First-principles data

| compound | functional | energy relative to the initial configuration [eV] |
|---|---|---|
| Si: the Si(001) surface with 1 B, 1 Cl and 4 H added, structure 0e9c39 | DFT-r2SCAN | -4.81 |